Simulation summary

Q: What does WC give for Sc3Cu2Al (101) (space group P4/mmm) (thickness t = 12.3 Å) (remark: doubtful: it includes the strain energy of another functional's geometry)?
A: The surface energy per unit area is 1.9 J/m2.

Task: estimate the GGA-PBEsol result for Ni3Fe (11-20) (space group R-3m) (thickness t = 7.4 Å).
Answer: surface energy per unit area 2.7 J/m2

Task: estimate the SevenNet-0 (machine-learned potential) result for HfPd4In3 (100) (space group I4/mmm) (thickness t = 4.6 Å).
Answer: surface energy per unit area 0.9 J/m2

Task: estimate the HSE result for Pb4SSe2Te (110) (space group P4/mmm) (thickness t = 6.2 Å).
Answer: surface energy per unit area 0.1 J/m2

Q: What does TM give for Ag5Al3 (100) (space group C2/m) (thickness t = 9.2 Å) (remark: doubtful: it includes the strain energy of another functional's geometry)?
A: The surface energy per unit area is 1.2 J/m2.

Q: What does HSE give for Ba2SrTaO6 (010) (space group C2/m) (thickness t = 9.1 Å) (remark: doubtful: it includes the strain energy of another functional's geometry)?
A: The surface energy per unit area is 0.9 J/m2.

Task: estimate the HSE result for the (010) surface of Rb2HOBr (space group P21/m) (8.8 Å film).
Answer: surface energy per unit area 0.2 J/m2

Q: What does SevenNet-0 (machine-learned potential) give for Ti2AlO5 (001) (space group Cmcm) (thickness t = 19.3 Å)?
A: The surface energy per unit area is 0.9 J/m2.

Task: estimate the HSEsol result for HfPo (10-10) (space group P63/mmc) (thickness t = 9.6 Å) (remark: doubtful: it includes the strain energy of another functional's geometry).
Answer: surface energy per unit area 0.6 J/m2

Task: estimate the GGA-PBEsol result for Cd2Hg2ZnSe5 (100) (space group I-4m2) (thickness t = 8.5 Å).
Answer: surface energy per unit area 0.3 J/m2

Q: What does EAM (force field) give for the (110) surface of Pd5Ag3 (space group Fmmm) (6.8 Å film)?
A: The surface energy per unit area is 1.3 J/m2.

Task: estimate the GGA-PBEsol result for the (100) surface of TiCu2 (space group Cmcm) (7.9 Å film).
Answer: surface energy per unit area 2.3 J/m2

Task: estimate the r²SCAN+rVV10 result for the (010) surface of BaCoO3 (barium cobaltate) (space group Cmcm) (thickness t = 9.6 Å).
Answer: surface energy per unit area 0.8 J/m2

Task: estimate the PET-OMat-S (machine-learned potential) result for the (010) surface of ZrNiGe (space group Pnma) (5.8 Å film).
Answer: surface energy per unit area 1.9 J/m2

Q: What does rev-vdW-DF2 give for AlBiS2 (010) (space group P2/c) (thickness t = 10.5 Å) (remark: doubtful: it includes the strain energy of another functional's geometry)?
A: The surface energy per unit area is 0.6 J/m2.

Task: estimate the MACE-MPA-0 (machine-learned potential) result for LaAuZnAs2 (11-20) (space group P3m1) (thickness t = 4.3 Å).
Answer: surface energy per unit area 0.6 J/m2

Q: What does SevenNet-0 (machine-learned potential) give for the (010) surface of Ba2ThCu2Se5 (space group C2/m) (8.4 Å film)?
A: The surface energy per unit area is 0.5 J/m2.

Task: estimate the GGA-PBEsol result for Ag2MnCr2S6 (110) (space group C2/m) (thickness t = 10.1 Å).
Answer: surface energy per unit area 0.7 J/m2

Q: What does HSE give for the (110) surface of Ta3VW4 (space group P4/mmm) (6.7 Å film) (remark: doubtful: it includes the strain energy of another functional's geometry)?
A: The surface energy per unit area is 3.3 J/m2.

Q: What does r²SCAN give for Fe4Pt5Ni4 (101) (space group I4/m) (thickness t = 10.3 Å)?
A: The surface energy per unit area is 2.3 J/m2.

Task: estimate the r²SCAN result for OsRuP4 (110) (space group P2/m) (thickness t = 7.5 Å).
Answer: surface energy per unit area 1.7 J/m2

Q: What does HSE03 give for Co3Ga2 (110) (space group P4/mmm) (thickness t = 4.0 Å) (remark: doubtful: it includes the strain energy of another functional's geometry)?
A: The surface energy per unit area is 1.0 J/m2.

Task: estimate the PBEsol+U result for TiMnO4 (001) (space group P2/c) (thickness t = 9.7 Å) (remark: not the ground state; doubtful: it includes the strain energy of another functional's geometry).
Answer: surface energy per unit area 1.6 J/m2

Task: estimate the r²SCAN result for La2Sc2Bi2P (100) (space group I4/mmm) (thickness t = 9.7 Å).
Answer: surface energy per unit area 0.8 J/m2

Q: What does r²SCAN+SOC give for Ag4TeSe5 (110) (space group I4/m) (thickness t = 6.2 Å) (remark: doubtful: it includes the strain energy of another functional's geometry)?
A: The surface energy per unit area is 0.5 J/m2.

Q: What does r²SCAN+SOC give for GaAl2As3 (100) (space group Pmn21) (thickness t = 4.0 Å) (remark: doubtful: it includes the strain energy of another functional's geometry)?
A: The surface energy per unit area is 0.6 J/m2.

Q: What does DFT-LDA give for TiAuAl (11-20) (space group P63/mmc) (thickness t = 6.6 Å) (remark: doubtful: it includes the strain energy of another functional's geometry)?
A: The surface energy per unit area is 2.0 J/m2.

Task: estimate the rev-vdW-DF2 result for W2NiP3 (100) (space group C2/m) (thickness t = 12.1 Å) (remark: doubtful: it includes the strain energy of another functional's geometry).
Answer: surface energy per unit area 2.1 J/m2

Task: estimate the r²SCAN result for scheelite scandium orthovanadate (001) (thickness t = 10.6 Å).
Answer: surface energy per unit area 0.7 J/m2

Q: What does GGA-PBEsol give for SrCa2Pd2 (100) (space group P4/mbm) (thickness t = 15.8 Å)?
A: The surface energy per unit area is 0.7 J/m2.

Task: estimate the HISS result for Cu3Sn (10-10) (space group P63/mmc) (thickness t = 9.5 Å) (remark: doubtful: it includes the strain energy of another functional's geometry).
Answer: surface energy per unit area 1.0 J/m2

Task: estimate the r²SCAN result for ThNiSi (110) (space group I41md) (thickness t = 7.1 Å).
Answer: surface energy per unit area 1.6 J/m2